We ran DFT (r2SCAN) on infinite-layer CuO2Sr and found that its net magnetic moment μ is 0.00 μB per atom.
We ran DFT (r2SCAN) on AlInZnZr (#47) and found that its mass density is 6.75 g/cm^3, its formation energy ΔEcp relative to the most competing phases is 30 meV per atom and its D(EF) is 0.25 per eV per atom.